DFT results

HSE06 hybrid DFT run on orthorhombic Ru₅Pt₃ (Amm2) finished: calculated band-gap energy = 0.00 eV
HISS run on CaGeO₃ perovskite (Pnma), -2.25% biaxial strain in the (100) plane, other dimensions held finished: calculated band-gap energy = 5.50 eV